Calculated properties

When KAgNi₂F₆ (space group P4/mmm) is calculated with r2SCAN+U, the site-averaged Ni spin moment (incl. induced contributions) is 2 μB.

We ran r2SCAN on Sc4RhPdGa2 (space group R-3m) and found that its bulk resistivity times mean free path along the axis where the product is largest is 12.6 ×10⁻¹⁶ Ω m².

We ran r2SCAN on Pd₄Al₃Si (space group R3) and found that its 15 component of the elastic stiffness tensor in Voigt notation is -4.4 GPa.

We ran r2SCAN on Ca₂Ir₂AlSn₃ (space group Cm) and found that its unscreened Drude ħω_p is 4.16 eV, its lowest of the three principal unscreened plasma energies is 3.46 eV, its energy of the lowest plasmon mode is 15.31 eV, its percentage of solar radiation absorbed by an opaque slab is 47 %, its fraction of daylight transmitted by a 10-nm-thick film is 32 % and its hyperbolic bandwidth is 0.00 eV.

When CaMgIr (space group P6̄2m) is calculated with r2SCAN, the density of states at the Fermi level with spin-orbit coupling is 0.51 per eV per atom and the cohesive energy with SOC is 3.71 eV atom⁻¹.

We ran r2SCAN on 189Os Mössbauer spectroscopy of Ti₈Mo₂Os (space group C2/m) and found that its Os IS (vs. 189Ir source) is -1.64 mm/s.

When Mg8Pd2Bi (space group C2/m) is calculated with r2SCAN, the unscreened Drude ħω_p is 4.80 eV, the lowest of the three principal unscreened plasma energies is 4.34 eV, the energy of the lowest plasmon mode is 11.65 eV, the −ε_1/ε_2 at 633 nm is 0.74, the percentage of solar radiation absorbed by an opaque slab is 28 % and the fraction of daylight transmitted by a 10-nm-thick film is 23 %.

When La₃Pd₄Si₂ (space group C2/m) is calculated with r2SCAN, the ε″ (interband, 0.5 eV) is 62, the ε″ (interband, 0.75 eV) is 35, the ε″ (interband, 1 eV) is 28, the ε″ (interband, 1.25 eV) is 24, the ε″ (interband, 1.5 eV) is 18 and the ε″ (interband, 2 eV) is 14.

When Li5Ca9(BO3)7F2 (space group P1) is calculated with HSE06, the calculated band gap E_g is 6.02 eV.

When NiIrZn2 (space group Fm-3m) is calculated with r2SCAN, the formation enthalpy is -0.24 eV atom⁻¹.

We ran r2SCAN on Sr₂MgIr₄Sb₃ (space group P4̄m2) and found that its density of states at the Fermi level is 0.65 per eV per atom.

When Zr₃Ir₂PtAl₃ (space group P6̄2m) is calculated with r2SCAN, the number of electrons in occupied 3p states per Al atom is 2.3 and the occupied Al 3p band center relative to the Fermi level is -3.29 eV.

When V₂MoIr (space group P4/mmm) is calculated with r2SCAN, the μ_0M is 0.17 T and the spin polarization P at the Fermi energy is 68 %.

We ran r2SCAN on RbSr₂IrO₅ (space group Immm) and found that its Ir spin moment magnitude (with SOC) is 0.70 μB.

When CrNi2Cu (space group P4/mmm) is calculated with r2SCAN, the mean Bader charge on chromium atoms is 0.65 e, the mean Bader charge on nickel atoms is -0.32 e and the mean Bader charge on copper atoms is 0.00 e.

We ran r2SCAN on Nb2Mn4Si5 (space group Ibam) and found that its elastic shear modulus is 103 GPa, its tensile modulus is 253 GPa, its Poisson ratio (ν) is 0.23, its crystal density is 6.22 g/cm^3, its inverse volume compressibility is 155 GPa and its A^U is 0.33.